Calculations on adsorbed SiHCl2 on Si-terminated NiSi2(111) carrying 8.7 pre-adsorbed Cl per nm² (in-plane cell area 1.15 nm²) with rev-vdW-DF2 (remark: the surface itself rearranges; an adsorbed state may be short-lived) yield a shortest bond from adsorbate Si to surface Si of 2.48 Å, a longest Cl-Si bond length within the adsorbate of 2.07 Å and a Si-H bond length within the adsorbate of 1.48 Å.

With rev-vdW-DF2, we obtain for SiHI2 adsorbed on Si-terminated IrSi(011) (axes b < a < c) precovered with 8.3 I per nm² (in-plane cell area 1.57 nm²) (remark: the layer rearranges into a higher form than its reference, and a lower one may exist; an adsorbed state may be short-lived) a shortest bond from adsorbate Si to surface Si of 2.54 Å, a longest I-Si bond length within the adsorbate of 2.55 Å and a Si-H bond length within the adsorbate of 1.49 Å.

With rev-vdW-DF2, we obtain for the SiHCl2 adsorbate on the Si termination of TaSi2(10-12) with an existing CH3 adlayer (7.9 CH3 nm⁻²) (in-plane cell area 1.53 nm²) (remark: the surface itself rearranges; the layer rearranges into a higher form than its reference, and a lower one may exist; an adsorbed state may be short-lived; the layer has a lower arrangement that the search missed) a shortest bond from adsorbate Si to surface Si of 2.63 Å, a shortest bond from adsorbate Si to surface Ta of 2.66 Å, a shortest bond from adsorbate H to surface Ta of 1.89 Å, a longest Cl-Si bond length within the adsorbate of 2.18 Å and a Si-H bond length within the adsorbate of 1.68 Å.

With rev-vdW-DF2, we obtain for SiCl2 adsorbed on the (100) face of CoSi terminated by both cobalt and silicon and already bearing 16.2 silicon adatoms per square nanometer (in-plane cell area 1.17 nm²) (remark: the surface itself rearranges; the layer rearranges into a lower form than its reference; the layer is metastable) a shortest bond from adsorbate Si to surface Si of 2.36 Å and a Cl-Si bond length within the adsorbate of 2.08 Å.

With rev-vdW-DF2, we obtain for SiH2I adsorbed on Si-terminated tetragonal MoSi2(112) precovered with 3.6 (Cp) per nm² (in-plane cell area 1.65 nm²) (remark: the layer rearranges into a higher form than its reference, and a lower one may exist; the search may have missed a lower arrangement of the layer) a shortest bond from adsorbate Si to surface Si of 2.38 Å, a longest Si-H bond length within the adsorbate of 1.50 Å and a Si-I bond length within the adsorbate of 2.51 Å.